Calculated properties

crystal & system & theory & remark & result \\
\hline
Zn-alloyed rock-salt CaO containing 4 Zn in place of Ca per 16 formula units & single stress-free SQS cell, P1 & r2SCAN+rVV10 & not checked against measurements; functionals give different space groups & O contribution to the valence band maximum 0.84; Zn contribution to the valence band maximum 0.14; normalized projection of the CBM onto Zn atoms 0.38; normalized projection of the CBM onto Ca atoms 0.32; normalized projection of the CBM onto O atoms 0.30 \\
anatase-phase TiO$_2$ with 1 Ti replaced by In and 1 O replaced by Cl in a cell of 16 formula units & lowest in energy of the configurations tested, no applied stress, space group Pm & r2SCAN+rVV10 & not checked against measurements & O contribution to the valence band maximum 0.94; normalized projection of the CBM onto Ti atoms 0.97 \\
perovskite BaZrO$_3$ supercell of 8 formula units with 2 Zr replaced by Ga and 1 O removed & lowest-energy ordering among those sampled, stress-free cell, SG Amm2 & r2SCAN+rVV10 & not checked against measurements; its symmetry isn't settled & O contribution to the valence band maximum 0.99 \\
perovskite BaTiO3 with 1 Pb for Ba in 8 formula units & stress-free, space group R3m & r2SCAN+rVV10 & not checked against measurements & O contribution to the valence band maximum 0.99; normalized projection of the CBM onto Ti atoms 0.89; normalized projection of the CBM onto O atoms 0.09 \\
a (100) superlattice of rutile TiO2 and ZrO2 & 7 and 1 cation planes in turn, stress-free, space group P2 & r2SCAN+rVV10 & not checked against measurements; the rutile cell can't hold a distortion that may lower it & O contribution to the valence band maximum 0.98; normalized projection of the CBM onto Ti atoms 0.95 \\
perovskite BaTiO3 with 1 C for Ti in 8 formula units & stress-free, space group R3m & r2SCAN+rVV10 & not checked against measurements; functionals give different forms of the perovskite cell & O contribution to the valence band maximum 0.99; normalized projection of the CBM onto Ti atoms 0.90; normalized projection of the CBM onto O atoms 0.09 \\
8-formula-unit CaTiO$_3$ perovskite supercell with 2 Ba substituted for Ca and 2 Hf for Ti & single special quasi-random cell, stress-free bulk, Cc & r2SCAN+rVV10 & not checked against measurements & O contribution to the valence band maximum 0.96; normalized projection of the CBM onto Ti atoms 0.85; normalized projection of the CBM onto Hf atoms 0.06; normalized projection of the CBM onto O atoms 0.06 \\
Ca-substituted Ruddlesden-Popper Sr$_4$Ti$_3$O$_{10}$ (2 Ca on Sr sites per 2 f.u.) & lowest arrangement found, stress-free, space group Pc & r2SCAN+rVV10 & not checked against measurements; the Ruddlesden-Popper cell can't hold tilts that may lower it & O contribution to the valence band maximum 0.98; normalized projection of the CBM onto Ti atoms 0.95 \\